| Compound | Space group | Theory | ⟨d$_{NN}$⟩ (Be site, 4-fold coordination) [Å] |
|---|---|---|---|
| monoclinic BeHgS$_3$Te$_2$Zn$_3$ | Cm | hybrid DFT (HSE06) | 2.346 |
| monoclinic Be$_3$Se$_3$TeZn | Pm | DFT (r2SCAN) | 2.317 |